Task: estimate the r2SCAN+rVV10 result for glassy Si58H42 (2.048 g/cm3) (remark: a learned potential made the glass).
Answer: scalar pressure P 5.5 GPa

Q: What does r2SCAN+rVV10 give for glassy Si54N46 (2.952 g/cm3) (remark: a learned potential made the glass)?
A: The scalar pressure P is 1.6 GPa.

Q: What does r2SCAN+rVV10 give for glassy Si43C21N27H9 (2.429 g/cm3) (remark: a learned potential made the glass)?
A: The scalar pressure P is -8.0 GPa.

Q: What does r2SCAN+rVV10 give for glassy B60C10N30 (2.279 g/cm3) (remark: a learned potential made the glass)?
A: The scalar pressure P is -1.8 GPa.

Task: estimate the r2SCAN+rVV10 result for amorphous Si76N24 at 2.488 g/cm³ (remark: a learned potential made the glass).
Answer: scalar pressure P -1.4 GPa

Q: What does r2SCAN+rVV10 give for glassy Si65N35 (2.403 g/cm3) (remark: a learned potential made the glass)?
A: The scalar pressure P is -5.3 GPa.

Q: What does r2SCAN+rVV10 give for glassy Si58H17N15O10 (2.235 g/cm3) (remark: a learned potential made the glass)?
A: The scalar pressure P is 0.3 GPa.

Task: estimate the r2SCAN+rVV10 result for glassy Si41B23C25H11 (2.275 g/cm3) (remark: a learned potential made the glass).
Answer: scalar pressure P -4.7 GPa